First-principles data

| crystal | symmetry | case | functional | remark | result |
|---|---|---|---|---|---|
| cleavage of Si(SiH$_{3}$)$_{2}$(OH)-H at the Si-H bond by F⁻ in the presence of NH$_{4}$⁺ in aqueous solution, as a model of silicon | - | extra explicit H2O: 3, etchant: 1 mol/L, preassociated, mechanism: associative | ωB97M-V/SMD//B3LYP-D4 | this method missed its lab check | free energy of the pre-reaction complex with respect to the isolated reactants at 25 °C 18.0 kJ/mol; Gibbs energy of activation Δ‡G for TS1 measured from the isolated reactants (formation of the Si-F bond, 25 °C) 36.9 kJ/mol; ΔG of the adduct intermediate with respect to the separate reactants at 25 °C 29.9 kJ/mol; relative Gibbs energy of TS2 (Si-H cleavage and H transfer, 25 °C, separated reactants = 0) 70.9 kJ/mol; ΔG(separated reactants → product complex) at 25 °C -48.3 kJ/mol |
| gas-phase formation of NbH$_{4}$Cl and HCl from NbH$_{3}$Cl$_{2}$ and H$_{2}$ by protonolysis | - | - | ωB97M-V//ωB97X-D3(BJ) | this method missed its lab check on transition metals' reaction enthalpies | enthalpy of reaction at 298 K 194.9 kJ/mol; reaction free energy ΔG at 100 °C and 1 bar 182.7 kJ/mol; reaction free energy ΔG at 200 °C and 1 bar 179.4 kJ/mol; reaction free energy ΔG at 300 °C and 1 bar 176.3 kJ/mol; reaction free energy ΔG at 400 °C and 1 bar 173.2 kJ/mol |
| HfZrO4 | Pc | Ti on Hf's site next to interstitial H, polar orthorhombic phase, Hf and Zr in alternate (001) planes, charge -3, spin 1, about C1 symmetry, nucleus: Ti with 7 O at 2.18 to 2.42 Å, part of the defect and with the most spin | HSE | - | Voronoi spin population of the atom 1.664 electrons; local s-channel spin population (PAW-sphere projection) 0.008 electrons; N$_{p}$↑ − N$_{p}$↓ in the atom's PAW sphere 0.010 electrons; integrated d spin density inside the atomic PAW sphere 1.566 electrons |
| polar orthorhombic (Pca21) Hf0.75Zr0.25O2 with Ca on 6.25% of the cation sites and compensating vacancies on 3.12% of the O sites | - | stress-free, one quasi-random Hf23Zr7Ca2O62 cell, lowest unconstrained path found for polarization reversal in 32 formula units | r²SCAN | not checked against measurements | energy barrier for polarization reversal 30.9 meV per formula unit |